We ran PBE+D3(BJ) on ScSbSe$_2$Te (R3m, rhombohedral) and found that its elastic stiffness constant C$_{13}$ is 19.14 GPa, its elastic stiffness constant C$_{33}$ is 52.72 GPa, its elastic stiffness constant C$_{44}$ is 19.94 GPa and its ν$_{VRH}$ is 0.252.
We ran PBEsol on LaLuAl$_2$O$_6$ (P$\bar{3}$m1, trigonal) and found that its elastic stiffness constant C$_{13}$ is 151.6 GPa, its elastic stiffness constant C$_{33}$ is 272.1 GPa, its elastic stiffness constant C$_{44}$ is 118.2 GPa, its ν$_{VRH}$ is 0.328, its longitudinal sound velocity v$_l$ (polycrystalline) is 6.457 km s⁻¹ and its speed of sound (shear waves, polycrystal) is 3.269 km s⁻¹.
We ran PBE on Cd$_2$Zn$_2$S$_3$Se (P3m1, trigonal) and found that its elastic stiffness constant C$_{13}$ is 36.56 GPa, its elastic stiffness constant C$_{33}$ is 109.6 GPa, its elastic stiffness constant C$_{44}$ is 18.71 GPa, its ν$_{VRH}$ is 0.328, its longitudinal sound velocity v$_l$ (polycrystalline) is 4.273 km s⁻¹ and its speed of sound (shear waves, polycrystal) is 2.162 km s⁻¹.
When Ga2TeS (R-3m) is calculated with LDA, the elastic stiffness constant C$_{13}$ is 51.58 GPa, the elastic stiffness constant C$_{33}$ is 89.16 GPa, the elastic stiffness constant C$_{44}$ is 26.96 GPa, the ν$_{VRH}$ is 0.336, the longitudinal sound velocity v$_l$ (polycrystalline) is 4.098 km s⁻¹ and the speed of sound (shear waves, polycrystal) is 2.036 km s⁻¹.
When ZrPCl (P3m1, trigonal) is calculated with PBE+D3(BJ), the elastic stiffness constant C$_{13}$ is 9.16 GPa, the elastic stiffness constant C$_{33}$ is 41.56 GPa, the elastic stiffness constant C$_{44}$ is 10.23 GPa and the ν$_{VRH}$ is 0.230.
When Zn3SeTe2 (P3m1) is calculated with PBEsol+D3, the elastic stiffness constant C$_{13}$ is 38.30 GPa, the elastic stiffness constant C$_{33}$ is 96.28 GPa, the elastic stiffness constant C$_{44}$ is 18.16 GPa, the ν$_{VRH}$ is 0.338, the longitudinal sound velocity v$_l$ (polycrystalline) is 3.923 km s⁻¹ and the speed of sound (shear waves, polycrystal) is 1.943 km s⁻¹.
When ordered AlAs$_{0.5}$Sb$_{0.5}$ (P$\bar{4}$m2, tetragonal) is calculated with r2SCAN, the elastic stiffness constant C$_{13}$ is 46.68 GPa, the elastic stiffness constant C$_{33}$ is 99.10 GPa, the elastic stiffness constant C$_{44}$ is 47.95 GPa, the ν$_{VRH}$ is 0.254, the empirically predicted hardness H$_V$ is 5.719 GPa and the longitudinal sound velocity v$_l$ (polycrystalline) is 5.359 km s⁻¹.
When Cu$_3$Cl$_2$Br (I4/mmm, tetragonal) is calculated with GFN1-xTB (tight binding), the elastic stiffness constant C$_{13}$ is 53.77 GPa, the elastic stiffness constant C$_{33}$ is 126.5 GPa, the elastic stiffness constant C$_{44}$ is 17.81 GPa, the ν$_{VRH}$ is 0.359, the longitudinal sound velocity v$_l$ (polycrystalline) is 4.543 km s⁻¹ and the speed of sound (shear waves, polycrystal) is 2.128 km s⁻¹.
When YTeCl (P6$_3$mc, hexagonal) is calculated with PBE+D3(BJ), the elastic stiffness constant C$_{13}$ is 22.41 GPa, the elastic stiffness constant C$_{33}$ is 15.79 GPa, the elastic stiffness constant C$_{44}$ is 17.66 GPa and the ν$_{VRH}$ is 0.272.
We ran PBE+D3(BJ) on W$_2$Mo$_2$S$_7$Te (P3m1, trigonal) and found that its elastic stiffness constant C$_{13}$ is 11.46 GPa, its elastic stiffness constant C$_{33}$ is 67.88 GPa, its elastic stiffness constant C$_{44}$ is 21.87 GPa and its ν$_{VRH}$ is 0.202.
When ordered Sc$_{0.5}$Ga$_{0.5}$N (P3m1, trigonal) (at 5 GPa) is calculated with PBEsol, the elastic stiffness constant C$_{13}$ is 141.3 GPa, the elastic stiffness constant C$_{33}$ is 197.3 GPa, the elastic stiffness constant C$_{44}$ is 53.69 GPa, the ν$_{VRH}$ is 0.356, the longitudinal sound velocity v$_l$ (polycrystalline) is 7.234 km s⁻¹ and the speed of sound (shear waves, polycrystal) is 3.421 km s⁻¹.
We ran PBE on BeZnS2 (P3m1) and found that its elastic stiffness constant C$_{13}$ is 39.91 GPa, its elastic stiffness constant C$_{33}$ is 179.4 GPa and its elastic stiffness constant C$_{44}$ is 37.36 GPa.
When Zr$_2$CO (P4/mmm, tetragonal) is calculated with r2SCAN, the elastic stiffness constant C$_{13}$ is 90.28 GPa, the elastic stiffness constant C$_{33}$ is 523.9 GPa, the elastic stiffness constant C$_{44}$ is 111.1 GPa, the ν$_{VRH}$ is 0.249, the longitudinal sound velocity v$_l$ (polycrystalline) is 7.726 km s⁻¹ and the speed of sound (shear waves, polycrystal) is 4.468 km s⁻¹.
We ran LDA on ordered AlP$_{0.6}$As$_{0.4}$ (I$\bar{4}$m2, tetragonal) and found that its elastic stiffness constant C$_{13}$ is 61.54 GPa, its elastic stiffness constant C$_{33}$ is 124.2 GPa, its elastic stiffness constant C$_{44}$ is 60.15 GPa, its ν$_{VRH}$ is 0.263, its empirically predicted hardness H$_V$ is 7.046 GPa and its longitudinal sound velocity v$_l$ (polycrystalline) is 6.952 km s⁻¹.
When CaIn$_2$Te$_4$ (I$\bar{4}$, tetragonal) is calculated with PBEsol, the elastic stiffness constant C$_{13}$ is 15.93 GPa, the elastic stiffness constant C$_{33}$ is 12.15 GPa, the elastic stiffness constant C$_{44}$ is 7.96 GPa, the ν$_{VRH}$ is 0.340, the longitudinal sound velocity v$_l$ (polycrystalline) is 2.200 km s⁻¹ and the speed of sound (shear waves, polycrystal) is 1.083 km s⁻¹.
When IrCu (P$\bar{6}$m2, hexagonal) is calculated with PBE, the elastic stiffness constant C$_{13}$ is 137.0 GPa, the elastic stiffness constant C$_{33}$ is 350.6 GPa, the elastic stiffness constant C$_{44}$ is 54.03 GPa, the direction-averaged ω$_p$ is 5.879 eV, the basal-plane Drude plasma energy ħω_p is 6.630 eV and the direction-averaged resistivity scaling figure of merit (ρ$_{0λ}$) is 6.764 10⁻¹⁶ Ω m².
We ran r2SCAN+rVV10 on InGa3TeSe3 (P3m1) and found that its elastic stiffness constant C$_{13}$ is 9.93 GPa, its elastic stiffness constant C$_{33}$ is 33.88 GPa, its elastic stiffness constant C$_{44}$ is 9.06 GPa and its ν$_{VRH}$ is 0.247.
When Pd$_3$Ag (I4/mmm, tetragonal) is calculated with PBEsol, the elastic stiffness constant C$_{13}$ is 156.3 GPa, the elastic stiffness constant C$_{33}$ is 219.5 GPa, the elastic stiffness constant C$_{44}$ is 79.82 GPa and the ν$_{VRH}$ is 0.371.
We ran RPBE on Al$_3$As$_2$Sb (P3m1, trigonal) and found that its elastic stiffness constant C$_{13}$ is 26.55 GPa, its elastic stiffness constant C$_{33}$ is 118.3 GPa, its elastic stiffness constant C$_{44}$ is 31.78 GPa, its ν$_{VRH}$ is 0.238, its empirically predicted hardness H$_V$ is 5.397 GPa and its longitudinal sound velocity v$_l$ (polycrystalline) is 5.317 km s⁻¹.
When HgBe$_3$S$_4$ (P3m1, trigonal) is calculated with PBE, the elastic stiffness constant C$_{13}$ is 40.53 GPa, the elastic stiffness constant C$_{33}$ is 197.6 GPa, the elastic stiffness constant C$_{44}$ is 37.76 GPa, the ν$_{VRH}$ is 0.261, the longitudinal sound velocity v$_l$ (polycrystalline) is 5.570 km s⁻¹ and the speed of sound (shear waves, polycrystal) is 3.169 km s⁻¹.
When B$_3$PAsSb (P3m1, trigonal) is calculated with PBE, the elastic stiffness constant C$_{13}$ is 37.36 GPa, the elastic stiffness constant C$_{33}$ is 312.2 GPa, the elastic stiffness constant C$_{44}$ is 101.0 GPa, the ν$_{VRH}$ is 0.154, the empirically predicted hardness H$_V$ is 16.83 GPa and the longitudinal sound velocity v$_l$ (polycrystalline) is 7.456 km s⁻¹.
We ran LDA on Ga$_4$TeSe$_2$S (R3m, rhombohedral) and found that its elastic stiffness constant C$_{13}$ is 15.56 GPa, its elastic stiffness constant C$_{33}$ is 38.78 GPa, its elastic stiffness constant C$_{44}$ is 11.06 GPa and its ν$_{VRH}$ is 0.259.
We ran PBE on CdHg$_2$Te$_3$ (P3m1, trigonal) (remark: doubtful) and found that its elastic stiffness constant C$_{13}$ is 23.04 GPa and its elastic stiffness constant C$_{33}$ is 56.73 GPa.
When TaWC$_2$ (P4/mmm, tetragonal) is calculated with r2SCAN, the elastic stiffness constant C$_{13}$ is 168.3 GPa, the elastic stiffness constant C$_{33}$ is 754.8 GPa and the elastic stiffness constant C$_{44}$ is 170.4 GPa.